DFT results

LaNiGa2 (Cmcm), (131) facet; RPBE (remark: on (131), nearest to Ga); dissociative adsorption barrier of gas-phase N2 (RPBE): 0.93 eV; RPBE energy barrier for N2 dissociation from the molecularly adsorbed state: 1.29 eV; RPBE energy of the N2 dissociation transition state relative to the gas-phase molecule and clean surface: 0.93 eV
TiV2Ru5Ge2 (R-3m), (0001) facet; RPBE (remark: on the Ru side of (0001), nearest to V); dissociative adsorption barrier of gas-phase N2 (RPBE): 0.22 eV; RPBE energy barrier for N2 dissociation from the molecularly adsorbed state: 0.83 eV; RPBE energy of the N2 dissociation transition state relative to the gas-phase molecule and clean surface: 0.22 eV; RPBE energy of N2 fragments coadsorbed on neighboring sites: -1.63 eV